Computed values

According to PBEsol, IrNi2Pt2Al5 (Cm) has an average distance between Pt and its 10 nearest neighbours of 2.622 Å.